DFT results

Ag$_2$Cl$_7$Re in C2/c, No. 15 by r2SCAN+rVV10 => plasma frequency 0.63 eV, RMS Fermi velocity 1.20 ×10⁵ m/s, λ × ρ$_0$ 157 ×10⁻¹⁶ Ω m², minimum plasma frequency 0.50 eV, maximum Drude plasma frequency 0.71 eV, figure of merit ρλ along the optimal transport axis 127 ×10⁻¹⁶ Ω m²